When gaseous C2H (name: ethynyl radical) is calculated with ωB97M-V//ωB97X-D3(BJ) (remark: not checked against measurements), the vertical ionization potential is 11.54 eV, the electron affinity (vertical) is 3.08 eV and the anion vertical detachment energy is 3.22 eV.